Computed values

formula  symmetry  system  functional  result
NbSiC  P4/nmm  -  DFT (PBEsol)  D(E) averaged from about 0.2 eV below to about 0.2 eV above EF 0.456 states/eV per atom; ħω_p (directional average) 8.190 eV; ab-plane unscreened plasma frequency 6.982 eV; c-axis unscreened plasma energy 10.19 eV; orientation-averaged ρλ product 6.204 10⁻¹⁶ Ω m²; product of resistivity and electron mean free path in the ab plane 8.395 10⁻¹⁶ Ω m²
hcp Cd  P63/mmc  +4.5% shear strain between [0001] and [11-20]  r2SCAN meta-GGA  D(E) averaged from about 0.2 eV below to about 0.2 eV above EF 0.239 states/eV per atom; mean Fermi velocity ⟨vF⟩ 13.54 10⁵ m/s; ħω_p (directional average) 7.950 eV; orientation-averaged ρλ product 11.97 10⁻¹⁶ Ω m²; energy relative to the unstrained structure 1.794 meV per atom; shearing stress 0.702 GPa
NiGa₂  #164  -  r2SCAN meta-GGA  D(E) averaged from about 0.2 eV below to about 0.2 eV above EF 0.403 states/eV per atom
AgAl₃  #187  -  DFT-LDA  D(E) averaged from about 0.2 eV below to about 0.2 eV above EF 0.308 states/eV per atom; mean Fermi velocity ⟨vF⟩ 10.75 10⁵ m/s